First-principles data

[r2SCAN meta-GGA] Fe9Ni2Pt5(221) surface in P4/mmm: surface energy = 2.0 J m⁻²
[r2SCAN meta-GGA] CuAu-I-type platinum manganese(101) surface: surface energy = 1.8 J m⁻²
[r2SCAN meta-GGA] Mg3GaN3(13-1) surface in Cc: surface energy = 1.1 J m⁻²
[r2SCAN meta-GGA] LaPtAl in P-6m2, (10-12) surface: surface energy = 1.0 J m⁻²
[r2SCAN meta-GGA] PbSn2(112) surface in C2/m: surface energy = 0.5 J m⁻²
[r2SCAN meta-GGA] Mn4Rh2AlGe(100) surface in I4mm: surface energy = 1.4 J m⁻²
[r2SCAN meta-GGA] L12 Mn3Ge(100) surface in Pm-3m: surface energy = 1.5 J m⁻²
[r²SCAN+rVV10] yttrium oxyselenide(001) surface in I4/mmm (remark: may be polar): surface energy = 2.3 J m⁻²